First-principles data

ωB97M-V//ωB97X-D3(BJ) run on gaseous CrO(NH2)(OH)Cl2 (remark: spin-contaminated; hybrids probably favor this open-shell state too much) finished: relative energy of the triplet state (singlet taken as zero) = 0.2 kJ/mol